DFT results

With r2SCAN, we obtain for substitutional P on Si sites at the (131) twin boundary of C54-TiSi$_{2}$ (on the Si site 0.5 Å from the boundary plane, 1 solute atom per 0.73 nm², a < b < c setting) (remark: not checked against measurements) an E$_{seg}$ relative to a substitutional site in bulk TiSi$_{2}$ (negative if bound) of 0.07 eV.